First-principles data

compound & case & method & remark & result \\
\hline
V_O with NH added near the interface of o-HfO$_2$(100) on a-SiO$_2$ & within orthorhombic-phase HfO$_2$ at a distance of 0.7 Å from interface 1 & HSE06 & one site in one model & net spin moment (charge state 0) 0.00 μB \\
S added to a Si dangling bond backed by two C and one N, near the interface between nitrided SiO$_2$ and the (11$\bar{2}$0) face of 4H-SiC & 0.7 Å into the 4H-SiC from interface 2 & HSE06 & one site in one model & net spin moment (charge state +1) 2 μB; length of the S atom's shortest bond, to Si (charge state +1) 2.185 Å; intrinsic atomic orbital (IAO) charge of the S atom (charge state +1) 0.26 e; largest Hirshfeld spin of one atom, on S (charge state +1) 1.37 μB \\
interstitial H near the Si(001)/HfSiO$_4$ interface & 0.2 Å into the amorphous HfSiO4 from interface 1, the upper (001) face of Si against HfSiO4, bonded to 1 Hf + 1 Si at charge +1, bonded to 1 Si at charge -1 & HSE06 & one site in one model; its rebonding leaves an atom further out short of a bond & net spin moment (charge state 0) 1 μB; length of the H atom's shortest bond, to Si (charge state 0) 1.484 Å; intrinsic atomic orbital (IAO) charge of the H atom (charge state 0) -0.07 e; largest Hirshfeld spin of one atom, on Si (charge state 0) 0.50 μB \\
interstitial H near the a-Al$_2$O$_3$/a-SiO$_2$ interface & 4.3 Å from interface 2 in a-SiO$_2$, bonded to 1 O for q = +1 and to 1 Si for q = -1 & HSE06 & one site in one model; its depth differs with its charge & net spin moment (charge state +1) 0.00 μB; length of the H atom's shortest bond, to O (charge state +1) 0.968 Å; intrinsic atomic orbital (IAO) charge of the H atom (charge state +1) 0.46 e \\